Computed values

r²SCAN+D3(BJ) gives SiBr4 [P21/c] an electron effective mass of 0.73 m_e.
DFT (PBEsol) gives rhombohedral Sc4Al3N7 [R-3m] (+2% (0001) biaxial strain, out-of-plane dimension fixed) an electron effective mass of 0.34 m_e.
DFT (PBEsol) predicts that orthorhombic PbGeSSe [Pmc21] (-1.5% equibiaxial strain in (010)) has an electron effective mass of 0.23 m_e.
DFT (PBE) gives rhombohedral Pb2BiTaO6 [R-3] (-2% [11-20] uniaxial strain) an electron effective mass of 0.64 m_e.